[r2SCAN+rVV10] BiSnPS6 (space group R3, #146), +3% biaxial strain in the (0001) plane: computed direct band gap = 1.030 eV
[HSE] GdCuO3 (space group R-3c, #167) (remark: doubtful: it includes the strain energy of another functional's geometry): E_form = -1.82 eV/atom
[r²SCAN] Pb3WO6 (space group Fm-3m), at 3 GPa: cell volume per atom = 15.6 Å3/atom
[GGA-PBEsol] Ca2B2SiO7 (space group P-421m, #113), +2% uniaxial strain along [100], other dimensions held: energy difference ΔE with respect to the unstrained lattice = 3.563 meV atom⁻¹, longitudinal stress in uniaxial tension (+) or compression (−) = 5.715 GPa
[PET-OMat-S (machine-learned potential)] SbFeO3 (space group Pnma, #62) (remark: not the ground state): min. optical phonon freq. at Γ (imag. as negative) = 64.05 cm⁻¹
[MACE-MPA-0 (machine-learned potential)] LiBiO3 (space group R3c, #161): shear modulus (VRH average) = 50.31 GPa, Young's modulus E in the Hill approximation = 124.9 GPa, elastic stiffness c11 = 143.3 GPa, elastic stiffness c12 = 41.23 GPa, elastic stiffness c13 = 50.02 GPa, elastic stiffness c33 = 155.3 GPa
[rVV10] C22H24O4 (space group P-1, #2) (remark: doubtful: the cell isn't fully relaxed; without LO-TO splitting): highest phonon wavenumber at q = 0 (without LO–TO splitting) = 3144 cm⁻¹
[evGW0@r2SCAN] PbCdSe2 (space group P3m1, #156): computed band gap = 1.60 eV